First-principles data

We ran r2SCAN+rVV10 on the band of the bend of CH bonded to two C and Ru (mixed with the skeletal bend at CH bonded to two C and Ru; the 6th highest in wavenumber of 6 such; 5 modes per cell) at the reacting site before the step O-Ru(C5H5)(CO)2* + H2O → O-Ru(OH)(CO)2* + CpH (earlier: RuCpEt(CO)2 binds at O-H and loses Et as C2H6) on (101) surface of α-cristobalite SiO2 with 4.9 Q³ silanols/nm² (1.6 nm² cell) (remark: not checked against measurements) and found that its infrared intensity (per cell, field normal to the surface) is 14 km/mol.